DFT results

Formula, System, Functional, Remark, Result
amorphous Ga-Zn oxide (Ga:Zn = 5:1), "Ga atom (bonded to 4 O; 3.69 Å from the defect) at interstitial H (charge +1; as a hydroxyl; nearest metals Ga at 2.4 Å, Zn at 2.5 Å, Zn at 2.5 Å, Ga at 2.6 Å and Ga at 2.8 Å)", LAK on r²SCAN geometries, "such values missed their lab check; a learned potential made the glass; the sign means little, as η is near 1", ⁷¹Ga NMR quadrupolar coupling parameter C_Q 12.7 MHz
a-InGaO (In:Ga = 1:5), "Ga atom (bonded to 5 O; 3.74 Å from the defect) at interstitial H (charge -1; as H on metal; nearest metals Ga at 1.7 Å, In at 1.8 Å, Ga at 2.3 Å, In at 2.8 Å and Ga at 3.6 Å)", LAK on r²SCAN geometries, such values missed their lab check; a learned potential made the glass; usually not the lowest form at this charge, ⁷¹Ga NMR quadrupolar coupling parameter C_Q 19.7 MHz
amorphous In-Ga oxide (In:Ga = 1:2), "Ga atom (bonded to 5 O; 2.96 Å from the defect) at interstitial H (charge -1; as a hydroxyl; nearest metals Ga at 2.4 Å, Ga at 2.6 Å, In at 2.7 Å, Ga at 2.9 Å and In at 2.9 Å)", HSE06 on r²SCAN geometries, "such values missed their lab check; a learned potential made the glass; metals trap two of the electrons, and in HSE06 such forms are almost never as stable as charge +1; includes a lasting rearrangement of the glass", ⁷¹Ga NMR quadrupolar coupling parameter C_Q 15.7 MHz
a-GaZnO (Ga:Zn = 2:1), "Ga atom (bonded to 4 O; 3.94 Å from the defect) at interstitial H (charge +1; as a hydroxyl; nearest metals Ga at 2.3 Å, Ga at 2.4 Å, Ga at 2.6 Å, Ga at 3.3 Å and Ga at 3.3 Å)", HSE06 on r²SCAN geometries, such values missed their lab check; a learned potential made the glass, ⁷¹Ga NMR quadrupolar coupling parameter C_Q -13.3 MHz
a-Ga2O3, "Ga atom (bonded to 4 O; to 5 O without the defect; 2.33 Å from the defect) at interstitial H (charge +1; as a hydroxyl; nearest metals Ga at 2.3 Å, Ga at 2.3 Å, Ga at 2.5 Å, Ga at 2.5 Å and Ga at 3.1 Å)", HSE06 on r²SCAN geometries, "such values missed their lab check; a learned potential made the glass; the sign means little, as η is near 1", ⁷¹Ga NMR quadrupolar coupling parameter C_Q -16.2 MHz
amorphous Ga-Zn oxide (Ga:Zn = 1:1), "Ga atom (bonded to 5 O; 3.83 Å from the defect) at an O vacancy holding one H (charge -1; as H on metal; the missing O was bonded to 1 Ga and 3 Zn; nearest metals Zn at 1.7 Å, Ga at 1.7 Å, Zn at 1.8 Å, Zn at 2.1 Å and Zn at 3.7 Å)", HSE06 on r²SCAN geometries, such values missed their lab check; a learned potential made the glass; it may ionize in a larger cell; metals trap two of the electrons, ⁷¹Ga NMR quadrupolar coupling parameter C_Q 18.3 MHz
amorphous phase of In-Ga-Zn-O with 1:4:1 cation stoichiometry, "Ga atom (bonded to 5 O; 2.79 Å from the defect) at interstitial H (charge +1; as a hydroxyl; nearest metals Ga at 2.4 Å, Ga at 2.4 Å, Ga at 2.8 Å, Zn at 2.9 Å and Ga at 3.0 Å)", r2SCAN, such values missed their lab check; a learned potential made the glass, ⁷¹Ga NMR quadrupolar coupling parameter C_Q -17.3 MHz; quadrupolar asymmetry 0.88